{"formula": "*SiCl2 → *SiCl + *Cl on CoSi2(111) (Si-terminated)", "xc": "harmonic transition-state theory on optB88-vdW//rev-vdW-DF2", "remark": "the same calculation in rev-vdW-DF2 missed its lab check on barriers", "log₁₀ of the forward rate constant kf (s⁻¹) at 200 °C": 5.2, "log₁₀ of the forward rate constant kf (s⁻¹) at 300 °C": 6.5, "log₁₀ of the forward rate constant kf (s⁻¹) at 400 °C": 7.5, "log10 of the reverse rate coefficient in s⁻¹ per surface site at 300 °C, for unit coverages of the reacting species": 8.5, "log10 of the reactive sticking probability at 300 °C": 0.0}
{"formula": "Os2Al3", "sg": "I4/mmm", "case": "0.2 at.% excess Os", "xc": "r2SCAN + transition-state theory with r2SCAN vibrations", "remark": "this method missed its lab check on diffusion in compounds; uses lower magnetic states in which it wasn't relaxed; a lower path may exist", "activation energy for net-transport (non-tracer) diffusion of Al in the basal plane at 300 °C [eV]": 2.99, "common logarithm of the basal-plane net-transport diffusivity (not the tracer value) of aluminum in cm²/s at 100 °C": -42.4, "common logarithm of the basal-plane net-transport diffusivity (not the tracer value) of aluminum in cm²/s at 300 °C": -28.3, "common logarithm of the basal-plane net-transport diffusivity (not the tracer value) of aluminum in cm²/s at 400 °C": -24.4, "in-plane (basal) D0 for net mass transport of Al, non-tracer [cm²/s]": 0.01, "activation volume for Al diffusion perpendicular to the c axis, net transport rather than tracer [atomic volumes]": 0.47}